Q: What does LDA give for a Sn substitutional on Sb (SnSb) (next to 6 Te) in a sheet of GeSb2SeTe3 (x_Sn = 12.5%)?
A: The geometric thickness (center to center of the outermost atoms) is 10.61 angstrom, the average distance from the impurity site to the 6 nearest atoms is 3.052 angstrom and the change in the in-plane area per atom is -0.359 %.

Q: What does PBEsol give for a Fe substitutional on Mo (FeMo) (next to 3 S, 2 Se and 1 Te) in a sheet of Mo2S2SeTe (x_Fe = 8.33%)?
A: The geometric thickness (center to center of the outermost atoms) is 3.455 angstrom, the average distance from the impurity site to the 6 nearest atoms is 2.375 angstrom and the change in the in-plane area per atom is -0.145 %.